Computed values

At the PBE0-D3(BJ)//ωB97X-D3(BJ) level, dissociative ionization of gaseous Ru(PF3)3 by electron impact to give Ru(PF3)2 + PF3⁺ + 2 e⁻ (remark: not checked against measurements; a ground state's spin is unsure) shows a thermochemical reaction threshold ΔE(0 K) of 12.88 eV. According to PBE0-D3(BJ)//ωB97X-D3(BJ), the dissociative attachment process e + GeCl2(OH) → Cl⁻ + GeCl(OH) in the gas phase (remark: not checked against measurements) has a thermochemical reaction threshold ΔE(0 K) of -1.59 eV. At the PBE0-D3(BJ)//ωB97X-D3(BJ) level, the gas-phase dissociative electron attachment e⁻ + SiH2(OEt) → SiH2 + OEt⁻ (remark: not checked against measurements) shows a thermochemical reaction threshold ΔE(0 K) of 2.24 eV. At the ωB97M-V//ωB97X-D3(BJ) level, the BI2⁺ + H + 2e⁻ channel in electron ionization of gaseous BHI2 (remark: not checked against measurements) shows a thermochemical reaction threshold ΔE(0 K) of 11.12 eV. At the r²SCAN-D4//ωB97X-D3(BJ) level, the gas-phase DEA reaction WSF4 + e⁻ → WF4⁻ + S (remark: not checked against measurements) shows a thermochemical reaction threshold ΔE(0 K) of 3.41 eV. At the PBE0-D3(BJ)//ωB97X-D3(BJ) level, the gas-phase dissociative ionization e⁻ + HfF(NMe2) → Hf(NMe2)⁺ + F + 2 e⁻ (remark: not checked against measurements) shows a thermochemical reaction threshold ΔE(0 K) of 12.59 eV. At the CCSD(T)//ωB97X-D3(BJ) level, the gas-phase dissociative ionization e⁻ + Hf(NH2)2(NMe2) → Hf(NH2)2 + NMe2⁺ + 2 e⁻ (remark: not checked against measurements; the spin-orbit correction may lower a closed shell slightly too much; a ground state's spin is unsure; the ion is taken intact, though it has a lower isomer) shows a thermochemical reaction threshold ΔE(0 K) of 12.68 eV. According to PBE0-D3(BJ)//ωB97X-D3(BJ), the gas-phase dissociative ionization e⁻ + TiF(NMe2) → Ti(NMe2)⁺ + F + 2 e⁻ (remark: not checked against measurements) has a thermochemical reaction threshold ΔE(0 K) of 12.27 eV. At the CCSD(T)//ωB97X-D3(BJ) level, the gas-phase DEA reaction MoCl2Br2 + e⁻ → MoClBr2⁻ + Cl (remark: not checked against measurements; a large triples correction) shows a thermochemical reaction threshold ΔE(0 K) of 0.73 eV. At the ωB97M-V//ωB97X-D3(BJ) level, the gas-phase ion-pair formation e⁻ + Ni(C2H4)(CO)2 → Ni(C2H4)(CO)⁻ + CO⁺ + e⁻ (remark: not checked against measurements; the double hybrid and the other functionals disagree) shows a thermochemical reaction threshold ΔE(0 K) of 15.34 eV. According to PBE0-D3(BJ)//ωB97X-D3(BJ), the gas-phase dissociative ionization e⁻ + SnCl3(OMe) → SnCl2(OMe) + Cl⁺ + 2 e⁻ (remark: not checked against measurements) has a thermochemical reaction threshold ΔE(0 K) of 16.48 eV. According to B2GP-PLYP-D3(BJ)//ωB97X-D3(BJ), the gas-phase dissociative electron attachment e⁻ + SnH2Et → SnHEt + H⁻ (remark: not checked against measurements) has a thermochemical reaction threshold ΔE(0 K) of 1.41 eV.